First-principles data

| Crystal | System | Method | Remark | Change in adsorbate binding energy from the clean surface (positive = weakened, negative = strengthened) [eV] |
|---|---|---|---|---|
| HF on the (0001) surface of ruthenium precovered with 11.8 fluorine atoms per nm² | supercell area of 1.02 nm² | RPBE//rev-vdW-DF2 | the same calculation in rev-vdW-DF2 missed its lab check on clean surfaces; an adsorbed state may be short-lived; it binds differently on the clean surface | -0.22 |